{"formula": "Ag2TeCl6", "sg": "R-3, #148", "case": "-0.5% equibiaxial strain in (11-20)", "xc": "r²SCAN+D3(BJ)", "computed band gap [eV]": 2.72}
{"formula": "1T-MoSe2", "case": "at the lattice parameters of NbSe2", "lab value": "unstrained MoSe2 (2H, P63/mmc): band gap 1.1 eV (indirect)", "xc": "HSE06+D3(BJ)", "computed band gap [eV]": 0.00}
{"formula": "Ag2SbGaTe4", "sg": "C2", "xc": "LDA", "computed band gap [eV]": 0.35}
{"formula": "TiMnAs", "sg": "P-62m, #189", "case": "uud spin arrangement", "xc": "LDA+SOC", "computed band gap [eV]": 0.00}
{"formula": "Ba2FeTaO6", "sg": "P4/mmm, #123", "case": "-1.6% equibiaxial strain in (001)", "xc": "GAM", "remark": "not the ground state", "computed band gap [eV]": 0.00}
{"formula": "ordered Ca0.5Sr0.5ZrO3", "sg": "I-42m, #121", "case": "external pressure of 4 GPa", "xc": "GW (G0W0 from HSE06)", "computed band gap [eV]": 6.07}
{"formula": "IrAu3", "sg": "Pm-3m, #221", "xc": "MS2", "computed band gap [eV]": 0.00}
{"formula": "C18H8N4O2", "sg": "P21/c, #14", "case": "external pressure of 1 GPa", "xc": "HSE06+D3(BJ)", "computed band gap [eV]": 2.54}
{"formula": "BaMg2Si2O7", "sg": "C2/c, #15", "case": "+4.5% equibiaxial strain in (001)", "xc": "HSE06", "remark": "doubtful", "computed band gap [eV]": 6.00}
{"formula": "InSbO4", "sg": "Cmmm", "xc": "HSE12s", "computed band gap [eV]": 2.83}
{"formula": "Au2Sn3Pb", "sg": "P42/mcm, #132", "xc": "HSE06", "computed band gap [eV]": 0.00}
{"formula": "Zr5Cu3", "sg": "P4/mmm", "case": "+1.5% biaxial strain in the (001) plane", "xc": "MS-PBEl", "computed band gap [eV]": 0.00}
{"formula": "Nb6AlPb", "sg": "Pm-3", "xc": "HSE03", "computed band gap [eV]": 0.00}
{"formula": "Ga4Al3P2As5", "sg": "R3m", "xc": "vdW-DF-cx", "computed band gap [eV]": 1.00}
{"formula": "Ti6Bi2O", "sg": "C2/m", "xc": "HISS", "computed band gap [eV]": 0.00}
{"formula": "C34H28N4", "sg": "C2/m, #12", "case": "external pressure of 6 GPa", "xc": "r²SCANh", "computed band gap [eV]": 1.50}
{"formula": "Nb4Mo3Ni2", "sg": "P-3m1, #164", "case": "at the lattice parameters of Nb4Mo3Ru2", "xc": "r²SCAN+rVV10", "computed band gap [eV]": 0.00}
{"formula": "Y2ScIrGa3Sn2", "sg": "Amm2", "xc": "HSE06", "computed band gap [eV]": 0.00}
{"formula": "O1-NiO2", "sg": "P-3m1", "case": "started as C2/m", "xc": "rev-vdW-DF2", "computed band gap [eV]": 0.73}
{"formula": "Pt2PSb2Cl", "sg": "P21, #4", "xc": "HSE06", "computed band gap [eV]": 0.00}
{"formula": "CuHg2AlTe4", "sg": "Pmn21, #31", "case": "uniaxial [100] strain of -2%", "xc": "r2SCAN", "computed band gap [eV]": 0.42}
{"formula": "Ge6S3Se2Te", "sg": "Cm, #8", "case": "+1.2% equibiaxial strain in (001)", "xc": "r2SCAN", "computed band gap [eV]": 0.23}
{"formula": "Cs2Rb2HgSb2", "sg": "R-3m", "case": "-1% biaxial strain in the (0001) plane", "xc": "PBEsol", "computed band gap [eV]": 0.76}
{"formula": "HfCr4Al3", "sg": "P4/mmm, #123", "case": "at the lattice parameters of TaCr4Al3", "xc": "HSE06", "computed band gap [eV]": 0.00}